First-principles data

At the PBEsol on HSE06 geometries level, the point defect v_Hf in ordered Hf₀.₅Zr₀.₅O₂ [Pc] (polar orthorhombic phase, Hf and Zr in alternate (001) planes, charge -1, spin 1/2, about C1 symmetry, nucleus: Zr with 7 O at 2.02 to 2.42 Å, 2.42 Å from the atom with the most spin) (remark: the state is in doubt) shows a ⁹¹Zr quadrupole coupling constant CQ of -50.4 MHz and an integrated spin magnetization in the atom's Voronoi volume of 0.002 electrons.
According to DD-PBE0 on HSE06 geometries, As on Zr's site in monoclinic ZrO2 [P21/c] (charge -2, spin 1/2, about C1 symmetry, nucleus: Zr with 7 O at 2.06 to 2.28 Å, 3.16 Å from the atom with the most spin) (remark: this charge is never the stable one) has a ⁹¹Zr quadrupole coupling constant CQ of -21.5 MHz and an integrated spin magnetization in the atom's Voronoi volume of 0.014 electrons.